DFT results

RbPaS$_2$ (R-3m) by r2SCAN+rVV10 → sizes of spin moments (with spin-orbit coupling, Pa) 1.15 μB
Pd2P2O7 (C2/m) by r2SCAN shifted to the HSE06 gap → refractive index at 589 nm (at 31° from a) 1.72, refractive index at 589 nm (at 54° from c) 2.14, refractive index at 589 nm (along b) 2.14
BaMgPt2In (I-4m2) by r2SCAN → electrons per atom (filled shells, Ba 5p) 6.0, band centre from the Fermi level (filled shells, Ba 5p) -13.47 eV, electrons per atom (filled shells, Pt 5d) 9.3, band centre from the Fermi level (filled shells, Pt 5d) -3.09 eV, electrons per atom (filled shells, In 5s) 1.5, band centre from the Fermi level (filled shells, In 5s) -5.80 eV
Hg(NH$_2$)Cl (mercury(II) amidochloride) (Pmma) by r2SCAN+rVV10 → hole density of states mass 1.6 m_e, effective density of valence states at 300 K 5e+19 per cm³, distance to the next valence band 0.56 eV
Y$_4$NiPd$_3$ (Pmm2) by r2SCAN → mean Bader basin volume (Y) 16.4 Å³, mean Bader basin volume (Ni) 24.4 Å³, mean Bader basin volume (Pd) 28.0 Å³
LiLa$_2$HO$_3$ (Immm) by r2SCAN → electron mass (along a) 0.54 m_e, electron mass (along b) 0.63 m_e, electron mass (along c) 1.9 m_e
C$_{11}$H$_{13}$BrO$_2$Se (Cc) by r2SCAN+rVV10 → calculated band gap 2.9 eV
Cs$_2$Cu$_2$CrS$_4$ (P4$_2$/mcm) by r2SCAN → volume 24 Å³/atom
C$_{14}$H$_{28}$N$_{12}$O$_{10}$ (P-1) by r2SCAN+rVV10 → volume 8 Å³/atom
Sc$_5$SnTe$_5$ (C2/m) by r2SCAN+rVV10 → permittivity at 633 nm (ε1) 8.7, permittivity at 633 nm (ε2) 10
Ta2MoSe6 (C2/m) by r2SCAN+rVV10 → interband ε2 (3 eV) 8.0, interband ε2 (5 eV) 11
La4Mg (I4/mmm) by r2SCAN (remark: metallic, and in good metals electrons carry most of the heat) → bulk over shear modulus 1.43, longitudinal sound speed 3.12 km/s, transverse sound speed 1.88 km/s, mean sound speed 2.08 km/s, Debye temperature 188 K, minimum lattice thermal conductivity 0.35 W/(m K)